Computed values

At the PET-OMat-S (machine-learned potential) level, Pb3Ge5 [Amm2] (+1.5% biaxial strain in the (010) plane) (remark: doubtful: it relaxed to a cell whose proportions differ from the given one's by over 8%; without LO-TO splitting) shows a highest phonon wavenumber at q = 0 (without LO–TO splitting) of 243 cm^-1.